First-principles data

According to DFT (PBE), the (001) surface of diamond cubic Si (Fd-3m) (16.3 Å film, hydrogen-capped) has a conduction band minimum below the vacuum level of 3.96 eV.

At the LAK level, a two-dimensional (2D) nanosheet of ordered GeS0.5Se0.5 (Pmc21) (3-layer slab) (remark: doubtful) shows a conduction band minimum below the vacuum level of 3.28 eV.

According to DFT-LDA, the (0 1 0) Zn2Hg3SeTe4 surface (Cm) (9.0 Å thick layer) has a conduction band minimum below the vacuum level of 4.48 eV.

According to PBE0@PBE, the (010) surface of CsBaI3 (Pnma) (5.2 Å film) has a conduction band minimum below the vacuum level of 1.73 eV.